First-principles data

Crystal; System; Method; Remark; Core-level Hf 4f7/2 binding-energy shift (relative to the substrate's own line) [eV]
HfO2(-111) (monoclinic, hydroxylated, 2.3 terminal OH nm⁻² + 2.3 bridging OH nm⁻²); "surface Hf atom (bonded to 7 O, and to Cl of the adsorbate; 1.8 Å below the adsorbate-free surface's top heavy atom) beside intact adsorbed ZrCl4, coverage 0.76 per nm²"; PBEsol ΔSCF on r2SCAN+rVV10 geometries; "its lab check passed, but had no case like this; at best metastable, as a reacted form is lower; a bond of the surface opens; less sure for a transition metal in a compound"; 0.10